Computed values

r²SCAN run on IrGa3 in P42/mnm, #136 finished: magnetic moment per atom = 0.00 μB per atom
HSE run on Ruddlesden-Popper Sr3Fe2O6 in I4/mmm, #139 finished: computed smallest direct gap = 3.56 eV
r²SCAN+U run on TiW7Si16O48 in C2, #5 finished: bulk modulus B0 = 97 GPa
the study of doping limits (r²SCAN, against HSE06's band edges) run on ZnAlAsSe in R3m, #160 finished: Fermi-level limit for hole doping, measured upward from the top of the valence band = 0.37 eV, n-type doping limit (E_CBM − EF) = 0.44 eV, larger of the n-type and p-type doping limits = 0.44 eV
r²SCAN+rVV10 run on (150)-oriented KPtSb2 surface in Cmcm, #63 finished: workfunction = 3.97 eV
r²SCAN run on CuMn31N32 in I4/mmm, #139 finished: crystallographic density Dx = 6.27 g/cc, energy above the convex hull of competing phases = 19 meV atom⁻¹, atomization energy per atom = 4.57 eV per atom, total DOS at the Fermi energy = 0.27 per eV per atom
r²SCAN+rVV10 run on Ag8In7NbTe8Se8 in C2, #5 finished: crystallographic density Dx = 5.85 g/cc, energy above the convex hull of competing phases = 77 meV atom⁻¹, atomization energy per atom = 3.25 eV per atom
r²SCAN run on NbMoNi6 in Pmm2 finished: formation energy per atom = -0.17 eV per atom
r²SCAN run on AgCd3 in P-6m2 finished: crystallographic density Dx = 9.21 g/cc, energy above the convex hull of competing phases = 20 meV atom⁻¹, atomization energy per atom = 1.55 eV per atom, total DOS at the Fermi energy = 0.27 per eV per atom
r²SCAN run on Ta2Be3 in P-3m1, #164 finished: volume = 12.3 Å3/atom
r²SCAN run on Cu3PSe4 in Pmn21, neutral Cu vacancy finished: vacancy-induced change in total magnetic moment = 0.00 μB
r²SCAN run on Ti2TaSn in Cmcm finished: volume = 17.9 Å3/atom